First-principles data

TeO2F2 [P4/mmm] | hybrid DFT (HSE06) (remark: The exfoliation energy lies outside the usual range, so it may be wrong) | calculated monolayer bandgap Eg: 2.35 eV
GeAsS [Pnna] | r²SCAN+rVV10 | monolayer thickness t (top to bottom atomic plane): 3.03 Å | lattice strain on going from bulk to free-standing monolayer: -0.4 % | interlayer d-spacing of the bulk: 5.82 Å | shortest distance between atoms in adjacent layers: 3.51 Å
gallium(III) arsenide, Be hopping between interstitial positions, zinc-blende, q = +2 | DFT (r2SCAN) | migration energy for three-dimensional diffusion: 0.73 eV
C12H12F4O8Zn [P-1], (110) surface, ending in H over H3O3, from the bulk band edges | hybrid DFT (HSE06) | electron affinity: 2.49 eV
Ba3In2P4 [C2/c], In on Ba's site, site 4e at 0 0.1 0.25 | r²SCAN+rVV10 with HSE06 band edges (remark: further charges may be stable) | 0–0 transition energy for electron capture starting from charge state 0: 1.01 eV | Franck-Condon shift dFC for capture of an electron by a center of charge 0: 0.33 eV | avg. phonon energy (e⁻ capture at q = 0): 21 meV | lower-bound Huang-Rhys factor for capture of an electron by the defect with charge 0: 15.3 | classical NMP barrier (e⁻ capture, initial charge state 0): 0.36 eV | luminescence band maximum for radiative capture of an electron by the defect with charge 0: 0.68 eV
Hf2Ga3 [Fdd2], (0 1 0) face, outermost layer half a layer of Ga, subsurface Hf | DFT (r2SCAN) | mean tensile surface stress (τ11 + τ22)/2: 1.9 N/m
Ga2TeSe4 [I4/m], interstitial H | r²SCAN+rVV10 with HSE06 band edges | unpaired electron count at charge +1: 0.00 | unpaired electron count at charge 0: 1 | unpaired electron count at charge -1: 0.00
ordered CuAlSe1.5S0.5 [C2], N_{S}, in the growth limit that most favours this defect | r²SCAN with HSE06 band edges (remark: further charges may be stable) | defect formation energy ΔHD,q (q = 0, EF = EV): 2.01 eV | defect formation energy ΔHD,q (q = -1, EF = EV): 2.56 eV
VSbO2F6 [P-1] | r²SCAN+rVV10 | ΔHf: -2.55 eV/atom
ZrIrSi [Pnma], (001) surface, ending in Ir over Si | DFT (r2SCAN) | out-of-plane displacement of outer iridium atoms (positive away from the slab centre): -0.32 Å
anatase (titania), Mg_{Ti}–H_{i} pair | DFT (r2SCAN) (remark: the host may rearrange around Mg_Ti–H_i(+2); the host may rearrange around Mg_Ti–H_i(+1)) | transition level ε(2+/+) measured from the VBM: -0.03 eV
ordered Mg0.2Cd0.8S [R3m], Tm_{Cd}, Wyckoff position 3a (0, 0, 0.8) | r²SCAN+rVV10 with HSE06 band edges (remark: 4f levels left out) | transition level ε(+/0) measured from the VBM: 2.35 eV | transition level ε(+/0) measured down from the CBM: 0.04 eV
ZrRu6P4 [P-6m2], (0001) face, outermost layer Ru3P3, subsurface ZrRu3P and, on the other side, outermost layer ZrRu3P, subsurface Ru3P3 | DFT (r2SCAN) | average surface energy of the two slab faces: 2.57 J/m² | mean direction-averaged surface stress (tensile positive): 1.8 N/m
ZrSn2 [Fddd], dilute Mn solute | DFT (r2SCAN) (remark: it replaces Sn) | heat of solution ΔH_sol at the solubility limit: 0.91 eV | misfit volume ΔV: -2.7 Å³ per solute atom | impurity magnetic moment: 4.2 μ_B
Hf2Fe12P7 [P-6] | DFT (r2SCAN) | N(EF) including spin-orbit coupling: 0.26 per eV per atom | cohesive energy with SOC: 4.86 eV/atom
KCdSb [P4/nmm], In_{Cd} | r²SCAN+rVV10 with HSE06 band edges (remark: further charges may be stable) | transition level ε(+/0) measured from the VBM: 0.36 eV | transition level ε(+/0) measured down from the CBM: 0.01 eV